Simulation summary

PBEsol ΔSCF on r2SCAN+rVV10 geometries predicts that an N atom (bonded to 2 C and Zr; one of 3 alike) of intact adsorbed Zr(NMe2)4 on amorphous SiO2 with 4.1 OH per nm² (coverage 0.69 per nm²) (remark: its lab check passed, but had no case like this; one small patch, and a learned potential made the glass; the surface is metastable, as it has a lower form; at best metastable, as a reacted form is lower) has an E<sub>B</sub>(N 1s) (adsorbate-free surface E<sub>vac</sub> = 0, calibrated to one experimental line) of 402.95 eV.